Computed values

At the hybrid DFT (HSE06) level, CuCd2AlSe4 [Cm, No. 8] shows a calculated energy gap of 1.19 eV.
At the hybrid DFT (HSE06) level, Ca2SeBr2 [P-3m1, No. 164] shows a calculated min. direct gap of 4.94 eV and a calculated band gap with SOC of 4.16 eV.
According to hybrid DFT (HSE06), Rb3TaTe3Se [R3m] has a calculated min. direct gap of 2.14 eV.
At the PBEsol+DMFT at 600 K with a fixed double counting, paramagnetic level, CaCo2Si2 [I4/mmm, No. 139] shows a band gap of the paramagnetic state from DMFT of 0.0 eV, a DMFT quasiparticle mass enhancement m*/m_b of 1.20, a linear specific-heat coefficient γ (DMFT, per f.u.) of 5.4 mJ/(mol K²), an instantaneous local moment (DFT+DMFT) of 1.349 Bohr magnetons and a local magnetic moment at long times in dynamical mean-field theory of 0.09 Bohr magnetons.
At the DFT (r2SCAN) level, Ti6PdIn [Pm-3, No. 200] shows a cell volume per atom of 17.0 Å^3/atom.
At the r²SCAN+rVV10 level, Sn2SeS [P21/m, No. 11] shows a compression modulus of 32 GPa.
At the hybrid DFT (HSE06) level, Cd3ZnSe4 [P-43m, No. 215] shows a calculated min. direct gap of 1.70 eV.
According to PBEsol+DMFT at 600 K with a fixed double counting, Mn3Ir5 [Cmmm, No. 65] has a magnetic-ion share of the DMFT DOS at the gap edge where that share is smaller (0 if gapless or if a wide band sets the gap) of 0.00 %.
At the DFT (r2SCAN) level, La2ZnGa3 [Fmmm, No. 69] shows a site magnetic moment (max.) of 0.06 Bohr magnetons, a J_s of 0.03 T and a magnitude of the spin polarization at the Fermi level of 3 %.
At the DFT (r2SCAN) level, CoNi3 [R-3m] shows a calculated energy gap of 0.00 eV.
At the DFT (r2SCAN) level, NaCaVO4 [Cmcm, No. 63] shows a compression modulus of 80 GPa.
At the DFT (r2SCAN) level, the MoRhP (1 0 0) surface [Pnma, No. 62] shows a work function of 4.84 eV.